Computed values

With DFT (r2SCAN), we obtain for the 121Sb nuclear gamma resonance (NGR) spectrum of NbV$_5$Sb$_2$ in P-4m2 an isomer shift against InSb (Sb) of 3.49 mm/s, a quadrupole coupling (Sb) of 1.46 mm/s, a field gradient Vzz (Sb) of -3.32 ×10²¹ V/m² and a field gradient's asymmetry (Sb) of 0.15.